## Zr3Hf3N8 (R-3m, #166)
BLYP results
electron effective mass: 0.29 m_0

## GeSi2O6 (C2, #5), (001) plane strained biaxially by +2%
PBE+D3(BJ) results
electron effective mass: 0.66 m_0

## Na4Cl3Br (P4/mmm, #123)
PW91 results
electron effective mass: 0.35 m_0

## ZrSiC2 (P6_3mc, #186), (0001) plane strained biaxially by +0.75%
LDA results
electron effective mass: 0.49 m_0

## KSbS2 (C2/c, #15), strained +3.38% in shear between [001] and [010]
SCAN results
electron effective mass: 0.49 m_0

## Hf3TiO8 (Immm, #71), (001) plane strained biaxially by +1.5%
PBEsol results
remark: doubtful
electron effective mass: 1.41 m_0

## Cs2FBr (Fm-3m, #225)
RPBE results
electron effective mass: 0.52 m_0

## GaAl2N3 (P3m1), -3% biaxial strain in the (0001) plane, other dimensions held
GLLB-SC results
electron effective mass: 0.34 m_0